Calculated properties

The Fe_Ga–v_N center in wurtzite GaN in P63mc (charge +3, spin 5/2, about C3v symmetry, nucleus: Ga with 4 N at 1.93 to 1.95 Å, 5.0 Å from the atom with the most spin, mean of 3 alike) was studied in DD-PBE0 on HSE06 geometries, where its quadrupole coupling eQVzz/h of ⁶⁹Ga equals -8.19 MHz and its net spin on the atom (in its Voronoi cell) equals 0.000 electrons.

Within DFT-HSE06, a Cr_Ga center in InGaZnO4 in P2/m (Ga and Zn ordered in rows, charge +1, spin 1, about Cs symmetry, nucleus: Ga with 4 O at 1.87 to 1.88 Å, 3.18 Å from the atom with the most spin) is found to have a quadrupole coupling eQVzz/h of ⁶⁹Ga of 9.23 MHz, a field-gradient asymmetry η of 0.36, a net spin on the atom (in its Voronoi cell) of 0.004 electrons, a net s spin on the atom (in its PAW sphere) of 0.002 electrons and a net p spin on the atom (in its PAW sphere) of 0.002 electrons.

The Al_Ga–v_Ga center in monoclinic Ga2O3 (charge -1, spin 1, on the Ga site with 4 O at a mean 1.84 Å and the Ga site with 4 O at a mean 1.84 Å, about C2h symmetry, nucleus: Ga with 6 O at 1.92 to 2.11 Å, 3.46 Å from the atom with the most spin, mean of 2 alike) was studied in r²SCAN on HSE06 geometries, where its quadrupole coupling eQVzz/h of ⁶⁹Ga equals 12.7 MHz and its net spin on the atom (in its Voronoi cell) equals -0.001 electrons.